Calculated properties

Q: What does GGA-PBEsol give for the band of the C-H stretch of CH bonded to two C and Ru (5 modes per cell) at the reacting site before the step O-Ru(C5H5)* + H2O + H2O → O-Ru(OH)* + CpH + H2O (earlier: RuCp2 binds at O-H and loses Cp as CpH) on hydroxylated α-cristobalite SiO$_2$(101) (single silanols, 4.9 OH/nm²) (1.6 nm² cell)?
A: The average bond length for the stretching mode is 1.092 angstrom.

Task: estimate the PBEsol ΔSCF on r2SCAN+rVV10 geometries result for a C atom (bonded to H and 2 C; one of 3 alike) of intact adsorbed aniline on bare hexagonal La2O3(0001) (coverage 0.83 per nm²) (remark: not checked against measurements; a little less sure, as it converged slowly).
Answer: C 1s XPS chemical shift vs. C bonded to H and 2 C in gaseous aniline, mean of 3 such atoms -0.41 eV

Q: What does GGA-PBEsol give for migration of the palladium interstitial in zinc-blende boron arsenide (path: the lowest for long-range travel, charge 0) (remark: not checked against measurements)?
A: The isotropic part of the saddle-point elastic dipole tensor relative to the orientation-averaged ground state (positive for expansion) is -1.1 eV.

Q: What does HSE06 ΔSCF on r2SCAN+rVV10 geometries give for an F atom (bonded to C; F-C 1.36 Å; one of 4 alike) of intact adsorbed hexafluorobutadiene on clean ($\bar{1}$11) face of HfO$_2$ in the monoclinic phase (coverage 0.76 per nm²) (remark: not checked against measurements; at best metastable, as a reacted form is lower)?
A: The ΔBE F 1s vs. gaseous C$_4$F$_6$ reference averaged over 4 F atoms bonded to C is -2.16 eV.

Task: estimate the HSE06 on r2SCAN geometries result for an O atom (bonded to 1 In and 3 Zn; 2.45 Å from the defect) at an O vacancy with one H 3.0 Å away (charge -1; as H on metal; the missing O was bonded to 1 In and 3 Zn; the metals nearest to the vacant site are Zn at 1.4 Å, Zn at 1.5 Å, In at 2.1 Å, Zn at 2.5 Å and Zn at 3.2 Å) in amorphous In-Zn oxide (In:Zn = 1:3) (remark: such values missed their lab check; a learned potential made the glass; it may ionize in a larger cell; metals trap two of the electrons, and in HSE06 such forms are almost never as stable as charge +1).
Answer: ¹⁷O quadrupolar coupling constant C_Q -3.12 MHz

Task: estimate the PBEsol on r2SCAN geometries result for interstitial lithium in HfC (hafnium monocarbide) in Fm$\bar{3}$m, no. 225 (remark: not checked against measurements).
Answer: dissolution energy of Li, referenced to bulk Li 3.64 eV

Q: What does rev-vdW-DF2 give for the reaction WO2Cl2* → WOCl2* + O* on Si-terminated tetragonal WSi2(112) precovered with 7.2 H per nm² (1.24 nm² cell) (remark: this method missed its lab check on clean surfaces' barriers)?
A: The apparent activation barrier, referenced to the gas-phase reactant is -1.72 eV and the difference in gas-referenced transition-state energy between the covered and clean surfaces (covered − clean) is 0.13 eV.

Task: estimate the r2SCAN ΔSCF result for a Zn atom (with a share of the trapped electrons; neighbours O at 1.96, 2.01 and 2.04 Å; nearest metal Ga at 2.54 Å; 2.29 Å from the defect) at interstitial H (charge -1; as a hydroxyl; nearest metals Zn at 2.3 Å, Ga at 2.3 Å, Ga at 2.4 Å, Ga at 2.7 Å and Ga at 3.0 Å) in amorphous gallium-zinc oxide (5:1 Ga:Zn) (remark: not checked against measurements; a learned potential made the glass; metals trap two of the electrons; includes a lasting rearrangement of the glass; without the cell's charged background, about 0.2 eV higher per unit of positive charge).
Answer: Zn 2p XPS binding energy shift vs. the mean over Zn atoms in the defect-free film -0.33 eV